1. Ti$_2$AlC [P6$_3$/mmc], vanadium incorporated on the titanium sublattice: optB86b-vdW on r2SCAN geometries (remark: not checked against measurements) dissolution energy of V with elemental bulk V and Ti as reference states 0.41 eV
2. W2C [P-31m], Ta on W's site, rich limits set by the pure elements or spontaneous vacancies, ignoring other compounds: RPBE on r2SCAN geometries (remark: not checked against measurements) heat of solution of bulk tantalum at the W-rich limit -1.07 eV, heat of solution of bulk tantalum at the C-rich limit -1.12 eV
3. titanium disilicide [Cmcm], antimony incorporated on the titanium sublattice, rich limits from the elemental reference phases or the onset of spontaneous vacancy formation, neglecting secondary compound phases: PBEsol on r2SCAN geometries (remark: not checked against measurements) heat of solution of bulk antimony at the Ti-rich limit 6.34 eV, heat of solution of bulk antimony at the Si-rich limit 4.33 eV
4. ruthenium monosilicide [Pm$\bar{3}$m], aluminum incorporated on the silicon sublattice: PBEsol on r2SCAN geometries (remark: not checked against measurements) dissolution energy of Al with elemental bulk Al and Si as reference states -0.47 eV
5. TiC [Fm-3m], Bi on C's site: DFT-r2SCAN (remark: not checked against measurements) solution energy of Bi relative to bulk Bi and diamond 8.35 eV
6. NbSi2 [P6222], interstitial Os: DFT-r2SCAN (remark: not checked against measurements) dissolution energy of Os, referenced to bulk Os 3.04 eV
7. amorphous MgSiO3, one Ne atom, at one cell's lowest site, centred 2.7 Å from the nearest atom of the undisturbed glass, closest contact Ne to O 2.83 Å: r2SCAN on r2SCAN+rVV10 geometries (remark: not checked against measurements; a learned potential made the glass; bonds of the glass change; counted from a lower form of the glass) solution energy (relative to the free gas, negative if bound) -0.03 eV
8. tantalum disilicide [P6$_2$22], antimony incorporated on the tantalum sublattice: DFT-r2SCAN (remark: not checked against measurements) dissolution energy of Sb with elemental bulk Sb and Ta as reference states 6.49 eV
9. Ni3Si [Pm-3m], Ca on Ni's site, rich limits set by the pure elements or spontaneous vacancies, ignoring other compounds: PBEsol on r2SCAN geometries (remark: not checked against measurements) heat of solution of bulk calcium at the Ni-rich limit 3.09 eV, heat of solution of bulk calcium at the Si-rich limit 2.39 eV
10. ruthenium monoaluminide [Pm$\bar{3}$m], one I atom captured by the Al monovacancy, I coordination: 8 Ru + 6 Al, vacancy E$_f$ included, I ref.: HI with H$_2$ evolved, Al ref.: pure element: RPBE on rescaled r2SCAN geometries (remark: not checked against measurements) dissolution energy neglecting zero-point vibrations 3.71 eV, zero-point-corrected dissolution energy (zero-point term from r²SCAN) 3.74 eV
11. IrAl [Pm-3m], La on Ir's site: RPBE on r2SCAN geometries (remark: not checked against measurements; may not be converged with the cell's size) dissolution energy of La with elemental bulk La and Ir as reference states 5.69 eV
12. Pd2Si [P-62m], Na on Si's site, the lowest of the inequivalent sites, rich limits set by the pure elements or spontaneous vacancies, ignoring other compounds: optB86b-vdW on r2SCAN geometries (remark: not checked against measurements) heat of solution of bulk sodium at the Pd-rich limit -0.08 eV, heat of solution of bulk sodium at the Si-rich limit 1.95 eV